Simulation summary

We ran DFT-PBEsol on Ni<sub>2</sub>F<sub>5</sub> in C2/c and found that its magnetic moment per atom is 0.43 μB per atom.